DFT results

* third transition state in the aqueous cleavage of the Si-Si bond of SiF2-Si on an edge of a ten-atom cage cut from silicon and capped with H, as on a (100) face (a cluster model of silicon) by OH⁻ with N(CH3)4⁺, 3 further explicit waters, etchant at 1 mol/L, its parts already together, associative path; at this point: H transfer: B3LYP-D4/C-PCM d(Si–Si) for the bond to the leaving group 4.185 Å, imag. freq. (abs. value) 683 1/cm
* second transition state in the aqueous cleavage of the Si-Si bond of SiH(OH)-SiH2 in the ring SiH(OH)(SiH2)5 (a cluster model of amorphous silicon) by water, 3 further explicit waters, in pure water, direct path with no adduct; at this point: 2 H transfers: B3LYP-D4/C-PCM d(Si–Si) for the bond to the leaving group 4.190 Å, imag. freq. (abs. value) 933 1/cm